Computed values

## Mg$_2$SnSiN$_4$ (I$\bar{4}$2m, No. 121)
r²SCAN+rVV10 results
calculated smallest direct band-gap energy E$_g$,dir: 2.36 eV

## chalcopyrite ZnGeSb2 (I-42d)
HSE06+D3 results
calculated smallest direct band-gap energy E$_g$,dir: 0.79 eV
crystallographic density D$_x$: 5.81 g/cm³
formation energy with respect to competing phases: 35 meV/atom

## double perovskite NaBa$_2$IO$_6$
DFT-HSE06 results
calculated smallest direct band-gap energy E$_g$,dir: 4.39 eV

## MgB2O4 (I-4)
DFT-r2SCAN results
calculated smallest direct band-gap energy E$_g$,dir: 7.80 eV

## BaCa$_2$Si$_3$O$_9$ (P$\bar{1}$, No. 2)
DFT-HSE06 results
calculated smallest direct band-gap energy E$_g$,dir: 6.58 eV

## CaNbF$_6$ (R$\bar{3}$m, No. 166)
DFT-HSE06 results
calculated smallest direct band-gap energy E$_g$,dir: 2.36 eV

## thortveitite-type In$_2$Si$_2$O$_7$
DFT-HSE06 results
calculated smallest direct band-gap energy E$_g$,dir: 4.85 eV

## LaBiO$_3$ (R3c, No. 161)
DFT-HSE06 results
calculated smallest direct band-gap energy E$_g$,dir: 4.50 eV
calculated SOC-corrected band gap: 3.91 eV